[PBE0-D3(BJ)//ωB97X-D3(BJ)] gas-phase dissociative ionization e⁻ + ZnMe(OH) → ZnMe⁺ + OH + 2 e⁻ (remark: not checked against measurements): thermodynamic threshold (T = 0 K) = 11.51 eV